- surface reaction Al(acac)I2(ads) → AlI2(ads) + acac(ads) on CoAl(110) with Al/Co termination, acac: acetylacetonate: r²SCAN+rVV10//rev-vdW-DF2 (remark: this method puts whole depositions too far uphill; an adsorbate has partly split; a bond is so stretched that an adsorbate may be little more than its pieces; the slab's lower magnetic state isn't used) reaction energy for separately adsorbed reactants and products 0.75 eV
- one Sb atom on free-standing graphene with a six-atom hole (one ring) whose 6 rim atoms each carry one F: RPBE on r²SCAN+rVV10 geometries (remark: the same calculation in r2SCAN+rVV10 missed its lab check; a lower state that displaces an atom of the sheet isn't counted; a site away from the opening is lower) binding energy at the most stable site, relative to the free atom (positive = bound) -0.04 eV, ΔE_min (ref. adatom on pristine sheet) -0.04 eV
- free-standing (110) slab of monoclinic (P21/c) ZrO2 with 8 cation layers, after adsorption of 3 HF per 39 Å² on each of the two surfaces: one-shot HSE06 on r²SCAN+rVV10 orbitals and geometries (remark: not checked against measurements; sensitive to the arrangement of H; the k-mesh can miss a band edge) Eea relative to the bulk conduction-band edge (mean of both sides) 3.43 eV
- Ru single atom on a free-standing 1H-TaS2 monolayer with a single O-for-S substitution in the top S layer, adsorption site on approach from below: rev-vdW-DF2 Bader charge of Ru 0.00 e, Hirshfeld spin moment of Ru 0.00 Bohr magnetons, total magnetisation 0 Bohr magnetons, shortest Ru-S distance 2.22 Å, shortest Ru-Ta distance 2.61 Å
- Ge(110) surface with each topmost Ge atom bonded to one H atom, etch step (*Ge)(*GeH)2GeH + HF(g) → (*Ge)(*GeH)GeHF + *GeH2 (HF breaking the Ge-Ge chain bond), in-plane cell area of 1.36 nm²: r²SCAN+rVV10 (remark: its k-points omit Γ, so the gap may be too wide) calculated energy gap Eg of the thin slab with its surface states prior to the reaction 2.13 eV, calculated electronic gap of the thin slab model at the TS geometry, counting surface states 1.72 eV, calculated HOMO–LUMO gap of the thin slab with the reaction products adsorbed, including surface states 2.09 eV
- beta-silicon nitride, O_{i}-Mg_{Si}, q = -2: r2SCAN (remark: such values missed their lab check) average change in nitrogen 1s binding energy from its perfect-crystal value for 2 atoms 3.4 Å from the defect center (initial-state approximation) -0.97 eV, initial-state chemical shift of the silicon 2p binding energy for one atom 3.6 Å from the centre of the defect, referenced to the perfect lattice -0.62 eV, initial-state chemical shift of the silicon 2p binding energy for one atom 3.8 Å from the centre of the defect, referenced to the perfect lattice -1.37 eV, initial-state chemical shift of the nitrogen 1s binding energy for one atom 3.9 Å from the centre of the defect, referenced to the perfect lattice -0.75 eV
- N at the asymmetric 70° grain boundary (10 -6 -4 1)/(8 -6 -2 -9) in hcp Ru, lowest arrangement found, 7.94 solute atoms per nm²: PBEsol + Landauer transport (remark: the same calculation in r2SCAN missed its lab check on pure metals' clean boundaries; the solute changed the boundary's structure; a lower structure may exist) change in specific resistance relative to the clean grain boundary 0.101 fΩ m², specific resistance (resistance × area) 0.863 fΩ m², average electron reflection coefficient, incident from the (10 -6 -4 1) grain 54.8 %, average electron reflection coefficient, incident from the (8 -6 -2 -9) grain 60.3 %, Landauer–Büttiker conductance per unit area 0.6666 ×10¹⁵ S/m²
- low-density non-crystalline InGaZnO4 (mass density 5.53 g/cm³), O atom (bonded to 1 Ga and 2 Zn at 1.81 to 1.95 Å), defect-free quenched configuration #3: r2SCAN (remark: such values missed their lab check; a learned potential made the glass) ¹⁷O quadrupole coupling constant (C_Q) 5.04 MHz, quadrupolar asymmetry 0.44